Simulation summary

Q: What does r²SCAN give for trigonal Al₅Pt [P3̄m1, no. 164] (fixed NiAl₅ cell)?
A: The B0 is 152 GPa.

Q: What does PET-OMat-S (machine-learned potential) give for Sc3YN2 [P63/mmc]?
A: The formation energy from the elements is -1.27 eV atom⁻¹.

Task: estimate the HSE06 result for trigonal BaFeO₈S₂ [P3̄m1, no. 164] (+1.5% axial strain along [0001] at fixed cross-section).
Answer: max. atomic spin moment ms 3.655 Bohr magnetons, strain energy Es 0.772 meV atom⁻¹ and uniaxial stress (tension positive) 1.122 GPa

Q: What does HSE06 give for rhombohedral Co₃CuNb₂ [R3̄m, no. 166] (remark: without LO-TO splitting)?
A: The maximum zone-center phonon frequency (no LO-TO splitting) is 406 cm^-1.

Task: estimate the LDA result for KNaTlPO4 [I-4] (remark: doubtful).
Answer: reciprocal of the direction-averaged inverse hole effective mass 1.437 m₀

Q: What does r²SCAN+D3(BJ) give for ZrSnPtS6 [P3m1] (+0.5% biaxial strain in the (0001) plane)?
A: The theoretical electronic band gap is 0.85 eV.

Task: estimate the rev-vdW-DF2 result for triclinic AsSbSe₄ [P1̄, no. 2] (remark: doubtful: this method may have relaxed the cell to another structure than the given one).
Answer: reciprocal of the direction-averaged inverse hole effective mass 0.269 m₀

Q: What does HSE06 give for cubic Co₂Ta [Fd3̄m, no. 227] (-4.5% axial strain along [111] at fixed cross-section)?
A: The net magnetic moment μ is 1.09 μB/atom.